Within r2SCAN, Bi substituting for Sb (BiSb) (next to 3 Cr and 3 Fe) in trigonal CrFe3Sb4 (space group #164) (1-in-16 replacement) is found to have a unit-cell edge length a of 4.098 Å, a c lattice constant of 10.83 Å, an average nearest-neighbor distance at the 6-coordinate dopant site of 2.833 Å and a lattice volume change on a per-atom basis of 0.087 %.
Within r2SCAN, a (100)-oriented monoclinic BaPt2GeBi surface (space group #11) (t_film = 19.1 Å) is found to have a theoretical electronic band gap of 0.00 eV.
Within SCAN, a (11-20)-oriented surface of rhombohedral CuCrS2 (copper chromium disulfide) (space group #160) (t_film = 6.9 Å) is found to have a largest atomic spin magnetic moment of 2.978 Bohr magnetons.
A neutral Al-site vacancy (VAl) in trigonal Y3NiCu2Al3 (space group #157) (27 atoms per supercell) was studied in HISS, where its average DOS within approximately ±0.4 eV of the Fermi level equals 0.514 states/eV per atom.
Within WC, a neutral Fe vacancy (4-fold site) in ZrFe6P4 (space group P-6m2) (33-atom cell, from the pure elements) (remark: doubtful: it includes the strain energy of another functional's geometry) is found to have a ΔEf of 1.35 eV.
A neutral Sr-site vacancy (VSr) in hexagonal SrPd3Au2 (space group #191) (36 atoms per supercell) was studied in r2SCAN, where its mean radial displacement of the defect's first coordination shell (positive outward) equals -0.045 Å and its maximum atomic displacement in the host lattice equals 0.227 Å.
A neutral Cr vacancy in Cr3N (space group P312) (24-atom cell) was studied in r2SCAN, where its average DOS within approximately ±0.4 eV of the Fermi level equals 0.921 states/eV per atom.
tetragonal YGeS (space group #129) was studied in PET-OMAD-S (machine-learned potential), where its B0 equals 83 GPa.
A neutral Sr vacancy in SrZnSi (space group P63/mmc) (24-atom cell, from the pure elements) was studied in HSE06 (remark: doubtful: it includes the strain energy of another functional's geometry), where its ΔEf equals 3.67 eV.
Within MS0, Ti substituting for In (TiIn) in φ-AgIn2 (1-in-16 replacement) is found to have an average DOS within approximately ±0.4 eV of the Fermi level of 0.414 states/eV per atom, a spin polarization near EF of 6.58 %, a net μ_spin per cell of 1.755 Bohr magnetons and a largest atomic spin magnetic moment of 1.344 Bohr magnetons.
orthorhombic Pb4SnSe5 (space group #71) was studied in PET-OMat-S (machine-learned potential), where its GH equals 22.51 GPa, its aggregate Young's modulus Y (VRH) equals 57.55 GPa, its ν_VRH equals 0.278, its speed of sound (longitudinal, polycrystalline) equals 3.118 km/s, its vt (polycrystal) equals 1.729 km/s and its Debye temperature from elastic constants equals 185.4 K.
Within PBEsol, a (100)-oriented tetragonal BaMg2AuSi surface (space group #107) (t_film = 6.8 Å) is found to have an E_surf of 0.96 J m-2.